First-principles data

According to r2SCAN, NaScSi$_{2}$O$_{6}$ [C2/c, #15] has a c-axis electron effective mass of 2.9 m_0, an electron effective mass m* parallel to the reciprocal axis a* of 11 m_0 and a b-axis electron effective mass of 17 m_0.
According to r2SCAN, Pd$_{4}$AgGa [Cmmm, #65] has a maximum ρλ over the transport axes of 15.3 ×10⁻¹⁶ Ω m².
At the r2SCAN+U+rVV10 level, CsZn2CrBr8 [R-3, rhombohedral] shows a magnitude of C$_{Q}$(Zn) of 10.3 MHz, a maximum zinc nuclear quadrupole resonance (NQR) frequency of 3.08 MHz, a zz component of the Cr electric-field-gradient tensor in its principal axis system of -0.22 ×10²¹ V/m², a quadrupole asymmetry parameter for chromium of 0.00, a magnitude of C$_{Q}$(Cr) of 0.785 MHz and a maximum chromium nuclear quadrupole resonance (NQR) frequency of 0.393 MHz.
At the r2SCAN level, Sc$_{4}$NbRh$_{5}$ [P4/mmm, #123] shows an electronic density of states at the Fermi level N(E$_{F}$) of 0.59 per eV per atom.